Calculated properties

crystal, case, theory, remark, direction-averaged optical permittivity
"Sc-doped, O-deficient tetragonal Hf0.5Zr0.5O2 (P42/nmc) with Sc on 6.25% of cation sites and compensating vacancies on 1.56% of O sites", "zero pressure, one Hf15Zr15Sc2O63 SQS", r2SCAN+rVV10, not checked against measurements, 4.91
"Mg-Mo co-doped m-ZrO2 (P21/c), 3.12 cat% Mg and 3.12 cat% Mo", "zero pressure, one Zr30MgMoO64 SQS", LDA, not checked against measurements, 5.41
polar orthorhombic ZrO2 (space group Pca2_1) with 6.25% of the cations replaced by La and 6.25% by Ta, "zero pressure, one Zr28La2Ta2O64 SQS", r2SCAN+rVV10, not checked against measurements, 5.07
"Ca-doped, O-deficient tetragonal ZrO2 (P42/nmc) with Ca on 3.12% of cation sites and compensating vacancies on 1.56% of O sites", "on a (001) polar-phase template at -3% epitaxial strain, in its own energetically favored orientation, one Zr31CaO63 quasirandom configuration", LDA, not checked against measurements, 5.52
polar orthorhombic HfO2 (space group Pca2_1) with 3.12% of the cations replaced by Lu and 3.12% by Ta, "zero pressure, one Hf30LuTaO64 SQS", HSE06, not checked against measurements, 4.43
tetragonal (P42/nmc) HfO2 with uncompensated vacancies on 3.12% of the O sites, "stress-free, Hf32O62 cell", r2SCAN, not checked against measurements, 5.07
HfO2 with the monoclinic P21/c structure and 6.25% cationic substitution by Te, "zero pressure, one Hf30Te2O64 SQS", PBEsol, not checked against measurements, 5.10
"tetragonal (P42/nmc) HfO2 with Gd on 12.5% of the cation sites, Ge on 6.25% of the cation sites and compensating vacancies on 3.12% of the O sites", "stress-free, one quasi-random Hf26Gd4Ge2O62 cell", HSE06, "not checked against measurements; the tetragonal cell is distorted, and is tetragonal only on average", 4.32
polar Pca2₁ Hf0.5Zr0.5O2 with cation-site Y and anion-site H fractions of 3.12% and 1.56% respectively, "zero pressure, one Zr16Hf15YO63H SQS", r2SCAN+rVV10, not checked against measurements, 4.88
Pca21-phase HfO2 doped with 6.25% Al and 6.25% Y (cation-site basis) and containing 3.12% compensating O vacancies (O-site basis), "zero pressure, one Hf28Al2Y2O62 SQS", r2SCAN, "not checked against measurements; the polar phase is strongly distorted; the cell is held, and may deform if free", 4.54
Hf0.5Zr0.5O2 in the tetragonal P42/nmc phase with 18.8% silicon substitution on the cation sublattice, "zero pressure, one Hf13Zr13Si6O64 SQS", r2SCAN+rVV10, "not checked against measurements; the tetragonal cell is distorted, and is tetragonal only on average; the cell is held, and may deform if free", 4.58
Hf0.5Zr0.5O2:Sr (3.12 cat%) in the monoclinic P21/c phase with compensating V_O on 1.56% of sites, "zero pressure, one Zr16Hf15SrO63 SQS", LDA, not checked against measurements, 5.08
"tetragonal (P42/nmc) HfO2 co-doped with Gd on 12.5% and Si on 6.25% of the cation sites, with compensating vacancies on 3.12% of the O sites", "zero pressure, one Hf26Gd4Si2O62 SQS", LDA, "not checked against measurements; the tetragonal cell is distorted, and is tetragonal only on average", 4.94
tetragonal (P42/nmc) ZrO2 with Sc on 6.25% of the cation sites and compensating vacancies on 1.56% of the O sites, "clamped to the polar phase's (001) plane at -3% biaxial strain, in its own lowest orientation, one quasi-random Zr30Sc2O63 cell", r2SCAN+rVV10, not checked against measurements, 5.06
monoclinic (P21/c) Hf0.5Zr0.5O2 with Ga on 6.25% of the cation sites and compensating vacancies on 1.56% of the O sites, "stress-free, one quasi-random Hf15Zr15Ga2O63 cell", HSE06, not checked against measurements, 4.33
polar orthorhombic (Pca21) Hf0.5Zr0.5O2 with Cr on 6.25% of the cation sites and compensating vacancies on 1.56% of the O sites, "zero pressure, one Hf15Zr15Cr2O63 SQS", r2SCAN+rVV10, not checked against measurements, 4.93
"Y-doped, O-deficient tetragonal HfO2 (P42/nmc) with Y on 6.25% of cation sites and compensating vacancies on 1.56% of O sites", "on a (001) polar-phase template at 0% epitaxial strain, in its own energetically favored orientation, one Hf30Y2O63 quasirandom configuration", r2SCAN, "not checked against measurements; the tetragonal cell is distorted, and is tetragonal only on average", 4.63
"Lu-doped, O-deficient tetragonal ZrO2 (P42/nmc) with Lu on 18.8% of cation sites and compensating vacancies on 4.69% of O sites", "zero pressure, one Zr26Lu6O61 SQS", PBEsol, not checked against measurements; nearer to cubic than to tetragonal, 5.32
"P21/c HfO2 co-doped with 6.25% Al and 3.12% Ce on the cation sublattice, charge-compensated by vacancies on 1.56% of O sites", "zero pressure, one Hf29Al2CeO63 SQS", r2SCAN, not checked against measurements, 4.55
"P21/c HfO2 co-doped with 3.12% Al and 3.12% Gd on the cation sublattice, charge-compensated by vacancies on 1.56% of O sites", "zero pressure, one Hf30AlGdO63 SQS", r2SCAN+rVV10, not checked against measurements, 4.52
HfO2 in the tetragonal P42/nmc phase with 6.25% titanium substitution on the cation sublattice, "on a (111) polar-phase template at +1% epitaxial strain, in its own energetically favored orientation, one Hf30Ti2O64 quasirandom configuration", LDA, "not checked against measurements; the tetragonal cell is distorted, and is tetragonal only on average", 5.28
HfO2:Ca (6.25 cat%) in the monoclinic P21/c phase with compensating V_O on 3.12% of sites, "zero pressure, one Hf30Ca2O62 SQS", PBEsol, not checked against measurements, 4.81
Hf0.5Zr0.5O2 with the monoclinic P21/c structure and 12.5% cationic substitution by C, "zero pressure, one Hf14Zr14C4O64 SQS", HSE06, not checked against measurements, 4.07
"ZrO2, tetragonal, S.G. P42/nmc", "εxx = εyy = +1% referred to the polar phase's (001) plane, this phase's own lowest-energy orientation", PBEsol, not checked against measurements, 5.52
tetragonal (P42/nmc) ZrO2 with Fe on 18.8% of the cation sites and compensating vacancies on 4.69% of the O sites, "stress-free, one quasi-random Zr26Fe6O61 cell", HSE06, "not checked against measurements; the tetragonal cell is distorted, and is tetragonal only on average", 4.77
"P21/c ZrO2 co-doped with 3.12% Al and 3.12% Ga on the cation sublattice, charge-compensated by vacancies on 1.56% of O sites", "zero pressure, one Zr30AlGaO63 SQS", r2SCAN, not checked against measurements, 4.75
"tetragonal (P42/nmc) ZrO2 with Al on 6.25% of the cation sites, Si on 3.12% of the cation sites and compensating vacancies on 1.56% of the O sites", "stress-free, one quasi-random Zr29Al2SiO63 cell", LDA, "not checked against measurements; the cell is held, and may deform if free", 5.35
ZrO2:Ca (6.25 cat%) in the monoclinic P21/c phase with compensating V_O on 3.12% of sites, "zero pressure, one Zr30Ca2O62 SQS", HSE06, not checked against measurements, 4.39
"polar orthorhombic (Pca21) Hf0.5Zr0.5O2 with Y on 6.25% of the cation sites, Ce on 3.12% of the cation sites and compensating vacancies on 1.56% of the O sites", "stress-free, one quasi-random Zr15Hf14Y2CeO63 cell", LDA, not checked against measurements, 5.34
Hf0.5Zr0.5O2 (Pca2₁) doped with Ge at 9.38% of the cation sublattice, "zero pressure, one Zr15Hf14Ge3O64 SQS", LDA, not checked against measurements, 5.27
polar orthorhombic Hf0.5Zr0.5O2 (space group Pca2_1) with 12.5% of the cations replaced by In and 12.5% by Nb, "zero pressure, one Hf12Zr12In4Nb4O64 SQS", r2SCAN+rVV10, not checked against measurements, 5.06
"tetragonal (P42/nmc) ZrO2 with Gd on 12.5% of the cation sites, Si on 6.25% of the cation sites and compensating vacancies on 3.12% of the O sites", "stress-free, one quasi-random Zr26Gd4Si2O62 cell", HSE06, "not checked against measurements; the tetragonal cell is distorted, and is tetragonal only on average", 4.50